| Crystal | System | Functional | Remark | Activation barrier with respect to the separately adsorbed reactants [eV] |
|---|---|---|---|---|
| the reaction Ir(hfac)* + O* → Ir* + CF3C(O)2CHC(CF3)O* on Ir(100) | hfac: hexafluoroacetylacetonate | rev-vdW-DF2 | this method missed its lab check; only an estimate, as no saddle converged | 1.41 |